r2SCAN+rVV10 run on methylated a-SiO2 representing SiOCH, with surface densities of 2.8 nm⁻² for Si-CH3 and 1.4 nm⁻² for OH, bis(ethylcyclopentadienyl)ruthenium adsorbed on a full inhibitor layer of (tert-butyl)(dimethylamino)dimethylsilane (bound by SiMe2(tBu)(NMe2) + H* → SiC6H15* + C2H7N; 0.7 per nm²), 1.45 nm² supercell (remark: one patch of a glass that a learned potential made; the slab may have a lower form) finished: d(H_ads–O_surf), shortest = 2.46 Å, h(Ru) of the precursor above the uppermost heavy atom of the unperturbed layer = -1.1 Å, total Bader charge of the adsorbed molecule = 0.01 e